DFT results

Within r2SCAN, InNb2O6 [P42/mnm] is found to have a calculated density of 6.04 g cm⁻³, an energy relative to competing phases of 73 meV/atom and a DOS(EF) of 0.06 per eV per atom.
Within r2SCAN, hexagonal Ti₆Si₂B [P6̄2m, #189] is found to have a calculated density of 4.48 g cm⁻³, an energy relative to competing phases of -20 meV/atom, an E_coh of 5.54 eV/atom and a DOS(EF) of 0.52 per eV per atom.
Within r2SCAN, rhombohedral Sn₄As₃ [R3̄m, #166] is found to have a calculated density of 6.54 g cm⁻³, an energy relative to competing phases of 15 meV/atom and a DOS(EF) of 0.33 per eV per atom.
Within r2SCAN, hexagonal lanthanum phosphide [P6₃/mmc, #194] is found to have a calculated density of 5.02 g cm⁻³, an energy relative to competing phases of 29 meV/atom and an E_coh of 5.45 eV/atom. In the lab, LaP (Fm-3m) shows a cohesive energy of 1050 kJ/mol (heats of formation). In the lab, LaP (cubic, Fm-3m) shows a density of 5.18 g/cm³ (theoretical density).
tetragonal MgHgZn₂S₄ [I4̄2m, #121] was studied in r2SCAN, where its calculated density equals 4.62 g cm⁻³, its energy relative to competing phases equals 30 meV/atom and its E_coh equals 3.04 eV/atom.
rhombohedral MgSc₃Ti₉N₁₄ [R3, #146] was studied in r2SCAN, where its calculated density equals 4.76 g cm⁻³, its energy relative to competing phases equals 21 meV/atom, its E_coh equals 6.43 eV/atom and its DOS(EF) equals 0.26 per eV per atom.
Cs8Zn3BeTi4O16 [Pm] was studied in r2SCAN, where its calculated density equals 4.55 g cm⁻³, its energy relative to competing phases equals 21 meV/atom and its E_coh equals 4.87 eV/atom.
Within r2SCAN0, monoclinic Tm₂ZrO₅ [C2/m, #12] is found to have a calculated density of 7.05 g cm⁻³ and an energy relative to competing phases of 66 meV/atom.
Within r2SCAN+rVV10, tetragonal Li₂PbSiTe₄ [I4̄2m, #121] is found to have a calculated density of 5.45 g cm⁻³ and an E_coh of 3.22 eV/atom.
hexagonal NiFe₂GaTe₂ [P6₃/mmc, #194] was studied in r2SCAN, where its calculated density equals 6.74 g cm⁻³, its energy relative to competing phases equals 46 meV/atom, its E_coh equals 3.75 eV/atom and its DOS(EF) equals 0.43 per eV per atom.
monoclinic ZrSeS₂ [P2₁/m, #11] was studied in r2SCAN+rVV10, where its calculated density equals 4.49 g cm⁻³, its energy relative to competing phases equals -4 meV/atom and its E_coh equals 5.10 eV/atom.
cubic RuP₃ [Im3̄, #204] was studied in r2SCANh, where its calculated density equals 5.03 g cm⁻³ and its energy relative to competing phases equals 206 meV/atom.
tetragonal ErScZr₂Ru₄ [P4/mmm, #123] was studied in r2SCAN, where its calculated density equals 9.53 g cm⁻³, its energy relative to competing phases equals 4 meV/atom and its DOS(EF) equals 0.36 per eV per atom.
Within PBEsol, hexagonal Be₅Si₃ [P6₃/mmc, #194] is found to have a calculated density of 2.17 g cm⁻³, an energy relative to competing phases of 325 meV/atom and a DOS(EF) of 0.29 per eV per atom.
Within r2SCAN, Ta3GaC [Cmcm] is found to have a calculated density of 14.23 g cm⁻³, an energy relative to competing phases of 4 meV/atom, an E_coh of 7.42 eV/atom and a DOS(EF) of 0.38 per eV per atom.
Within r2SCAN, KUS3 [I4/mcm] is found to have a calculated density of 4.55 g cm⁻³, an energy relative to competing phases of 6 meV/atom and an E_coh of 4.67 eV/atom.
Within r2SCAN, cubic ZrPtGe [F4̄3m, #216] is found to have a calculated density of 10.15 g cm⁻³, an energy relative to competing phases of -222 meV/atom and an E_coh of 6.21 eV/atom.
Within r2SCAN, cubic Sc₄As₃Se [Pm3̄m, #221] is found to have a calculated density of 4.91 g cm⁻³, an energy relative to competing phases of 8 meV/atom and a DOS(EF) of 0.24 per eV per atom.
laitakarite (Bi₄Se₂S) was studied in r2SCAN+rVV10, where its calculated density equals 8.13 g cm⁻³, its energy relative to competing phases equals 11 meV/atom, its E_coh equals 2.97 eV/atom and its DOS(EF) equals 0.08 per eV per atom. Experiment gives Bi4Se2S (R-3m) a density of 8.12 g/cm³ (laitakarite).
Within r2SCAN+rVV10, hexagonal Dy₃ScAlS₇ [P6₃, #173] is found to have a calculated density of 5.22 g cm⁻³, an energy relative to competing phases of 60 meV/atom and a DOS(EF) of 0.38 per eV per atom.
tetragonal Ba₆SrBi₃F₈ [P4/mmm, #123] was studied in PBEsol, where its calculated density equals 6.19 g cm⁻³, its energy relative to competing phases equals 22 meV/atom and its DOS(EF) equals 0.15 per eV per atom.
Within r2SCAN+rVV10, orthorhombic Ag₂HgTiS₄ [Pmn2₁, #31] is found to have a calculated density of 5.35 g cm⁻³, an energy relative to competing phases of 48 meV/atom and an E_coh of 3.65 eV/atom.
Within r2SCAN+rVV10, Cs2In2TeS3 [Cm] is found to have a calculated density of 4.18 g cm⁻³, an energy relative to competing phases of 66 meV/atom and an E_coh of 3.40 eV/atom.
tetragonal strontium tungstate [I4₁/amd, #141] was studied in r2SCAN+rVV10, where its calculated density equals 5.56 g cm⁻³, its energy relative to competing phases equals 67 meV/atom and its E_coh equals 6.45 eV/atom. When SrWO4 (scheelite, I41/a) is measured, the density is 6.354 g/cm³.